{"compound": "NaAgTa2N4", "space_group": "P1, triclinic", "method": "DFT-r2SCAN", "CBM effective mass [mₑ]": 0.59}